Calculated properties

crystal  space group  case  method  work function [eV]
PrB$_{12}$ (praseodymium dodecaboride)  Fm$\bar{3}$m, cubic  (211)-oriented surface  r2SCAN meta-GGA  4.73
MnFe$_{4}$ (102) surface  Fmmm, orthorhombic  -  r2SCAN meta-GGA  3.78
Nb$_{2}$C (diniobium carbide)  Pnma, orthorhombic  (201)-oriented surface  r2SCAN+rVV10  3.93
Zr$_{2}$Ni$_{7}$ (100) surface  C2/m, monoclinic  nonmagnetic calculation  r2SCAN meta-GGA  4.08